First-principles data

compound	system	theory	remark	result
SiO2 layer on the (001) surface of silicon	Si dangling bond (backed by three Si, a centre of the Pb family) (charge -1; 0.8 Å into the Si from the interface; nearest its centre are Si at 0.0 Å, Si at 2.3 Å and Si at 2.4 Å) in a stack	PBEsol on HSE06 geometries	atoms' shifts narrowly missed their lab check; one small model of the interface	initial-state Si 2p binding-energy shift caused by the defect (one atom 0.0 Å from the defect's centre) -1.12 eV; initial-state Si 2p binding-energy shift caused by the defect (one atom 2.3 Å from the defect's centre) -0.50 eV; initial-state Si 2p binding-energy shift caused by the defect (one atom 2.4 Å from the defect's centre, the lower in value of 2 sorts there) -0.63 eV; initial-state Si 2p binding-energy shift caused by the defect (one atom 2.4 Å from the defect's centre, the higher in value of 2 sorts there) -0.53 eV; initial-state O 1s binding-energy shift caused by the defect (one atom 3.3 Å from the defect's centre) -0.60 eV; initial-state O 1s binding-energy shift caused by the defect (one atom 3.4 Å from the defect's centre) -0.57 eV
heterostructure of SiO2 on 4H-SiC with (1-100) substrate orientation	O vacancy (charge +1; spin moment 1 μB; 4.6 Å into the amorphous SiO2 from the interface; nearest its centre are Si at 2.1 Å, O at 2.7 Å and O at 2.8 Å) in a stack	PBEsol on HSE06 geometries	atoms' shifts narrowly missed their lab check; one small model of the interface; atoms move off their sites	initial-state Si 2p binding-energy shift caused by the defect (one atom 3.4 Å from the defect's centre) 0.19 eV; initial-state O 1s binding-energy shift caused by the defect (one atom 3.5 Å from the defect's centre) 0.15 eV; initial-state Si 2p binding-energy shift caused by the defect (one atom 3.5 Å from the defect's centre) 0.45 eV; initial-state O 1s binding-energy shift caused by the defect (one atom 3.6 Å from the defect's centre) 0.44 eV; initial-state O 1s binding-energy shift caused by the defect (one atom 3.7 Å from the defect's centre, the lower in value of 2 sorts there) 0.24 eV; initial-state O 1s binding-energy shift caused by the defect (one atom 3.7 Å from the defect's centre, the higher in value of 2 sorts there) 0.58 eV
SiO2 on (110)-oriented Si0.75Ge0.25 strained to match the silicon lattice	interstitial H (charge -1; 0.1 Å into the Si0.75Ge0.25 from the interface; nearest its centre are H at 0.0 Å, Si at 1.5 Å and O at 2.3 Å) in a stack	PBEsol on HSE06 geometries	atoms' shifts narrowly missed their lab check; one small model of the interface	initial-state Si 2p binding-energy shift caused by the defect (mean over 2 atoms 3.7 Å from the defect's centre, the lower in value of 2 sorts there) -0.34 eV; initial-state Si 2p binding-energy shift caused by the defect (one atom 3.7 Å from the defect's centre, the higher in value of 2 sorts there) -0.20 eV; initial-state O 1s binding-energy shift caused by the defect (one atom 3.7 Å from the defect's centre) -0.30 eV
SiO2 on Si3N4	N dangling bond (backed by two Si) with Se in place of the N (charge +1; spin moment 1 μB; 5.5 Å into the amorphous Si3N4 from the interface; nearest its centre are Se at 0.0 Å, Si at 2.3 Å and Si at 2.3 Å) in a stack	PBEsol on HSE06 geometries	atoms' shifts narrowly missed their lab check; one small model of the interface	initial-state Si 2p binding-energy shift caused by the defect (one atom 3.1 Å from the defect's centre) 0.49 eV; initial-state N 1s binding-energy shift caused by the defect (one atom 3.2 Å from the defect's centre, the lower in value of 2 sorts there) 0.78 eV; initial-state N 1s binding-energy shift caused by the defect (one atom 3.2 Å from the defect's centre, the higher in value of 2 sorts there) 1.00 eV; initial-state Si 2p binding-energy shift caused by the defect (one atom 3.4 Å from the defect's centre) 0.61 eV; initial-state N 1s binding-energy shift caused by the defect (one atom 3.5 Å from the defect's centre) 0.59 eV; initial-state Si 2p binding-energy shift caused by the defect (one atom 3.5 Å from the defect's centre, the lower in value of 2 sorts there) 0.50 eV
amorphous SiO2 with a monoclinic HfO2(001) overlayer	O vacancy (charge 0; 0.6 Å into the amorphous SiO2 from the interface; nearest its centre are Si at 1.3 Å, Hf at 2.1 Å and O at 2.4 Å) in a stack	PBEsol on HSE06 geometries	atoms' shifts narrowly missed their lab check; one small model of the interface	initial-state Si 2p binding-energy shift caused by the defect (one atom 3.3 Å from the defect's centre) 0.05 eV; initial-state Hf 4f binding-energy shift caused by the defect (one atom 3.4 Å from the defect's centre) -0.07 eV; initial-state Si 2p binding-energy shift caused by the defect (one atom 3.4 Å from the defect's centre) 0.05 eV; initial-state O 1s binding-energy shift caused by the defect (one atom 3.5 Å from the defect's centre) -0.06 eV
Si4O5N2 layer on the (001) surface of silicon	interstitial H (charge -1; 0.1 Å into the amorphous Si4O5N2 from the interface; nearest its centre are H at 0.0 Å, Si at 1.5 Å and O at 2.4 Å) in a stack	PBEsol on HSE06 geometries	atoms' shifts narrowly missed their lab check; one small model of the interface	initial-state Si 2p binding-energy shift caused by the defect (one atom 3.2 Å from the defect's centre) -0.56 eV; initial-state Si 2p binding-energy shift caused by the defect (one atom 3.3 Å from the defect's centre) -0.16 eV; initial-state N 1s binding-energy shift caused by the defect (one atom 3.5 Å from the defect's centre) -0.24 eV; initial-state Si 2p binding-energy shift caused by the defect (one atom 4.0 Å from the defect's centre) -0.23 eV
ZrO2/SiO2 on Si(001)	interstitial H (charge +1; 7.8 Å into the Si from the Si/SiO2 interface at the channel's lower face; nearest its centre are H at 0.0 Å, Si at 1.6 Å and Si at 1.6 Å) in a stack	PBEsol on HSE06 geometries	atoms' shifts narrowly missed their lab check; one small model of the interface	initial-state Si 2p binding-energy shift caused by the defect (mean over 2 atoms 1.6 Å from the defect's centre) 0.83 eV; initial-state Si 2p binding-energy shift caused by the defect (mean over 3 atoms 3.0 Å from the defect's centre) 0.30 eV; initial-state Si 2p binding-energy shift caused by the defect (mean over 3 atoms 3.1 Å from the defect's centre) 0.31 eV; initial-state Si 2p binding-energy shift caused by the defect (one atom 3.8 Å from the defect's centre) 0.26 eV; initial-state Si 2p binding-energy shift caused by the defect (mean over 3 atoms 3.9 Å from the defect's centre) 0.24 eV; initial-state Si 2p binding-energy shift caused by the defect (mean over 3 atoms 4.0 Å from the defect's centre) 0.25 eV